When trigonal PbAg2S2 in P-3m1, no. 164 is calculated with PET-OMat-S (machine-learned potential) (remark: without LO-TO splitting), the highest Γ-point phonon frequency is 231 cm⁻¹.